First-principles data

formula & space group & system & theory & remark & result \\
\hline
MnC2N2SeS & Cm & - & r2SCAN meta-GGA & not the ground state & largest spin moment on one atom 4.176 μB \\
monoclinic Au2CdSiSe2Te2 & C2, monoclinic & - & AM05 & - & formation energy -0.06 eV/atom \\
KLaHf2O6 & P4/mmm & - & DFT (PBEsol) & - & elastic constant C33 373.5 GPa; elastic constant C44 75.40 GPa; Poisson's ratio (Hill average) 0.270; longitudinal speed of sound in a polycrystal 6.300 km/s; transverse speed of sound in a polycrystal 3.537 km/s; elastic Debye temperature 489.9 K \\
rhombohedral MgHgO2 & R-3m, rhombohedral & +1.2% axial strain in the [0001] direction & vdW-DF-C09 & - & energy relative to the unstrained cell 2.186 meV/atom; uniaxial stress, positive in tension 4.374 GPa \\
BaSrMg4 & F-43m & - & r2SCAN meta-GGA & - & lattice constant a 9.232 Å; density 2.720 g/cm³; mean distance to the nearest neighbour 3.450 Å \\
tetragonal Nb2RuNi & P4/mmm, tetragonal & - & r²SCAN+rVV10 & - & density of states within about 0.2 eV of the Fermi level 0.843 states/eV per atom; mean Fermi velocity 5.160 10⁵ m/s \\
rhombohedral K3Ag3P2 & R-3m, rhombohedral & - & DFT (PBEsol) & doubtful & static dielectric constant 13.9 \\
trigonal ZnHgTe2 & P3m1, trigonal & - & DFT-LDA & - & calculated band gap 0.00 eV \\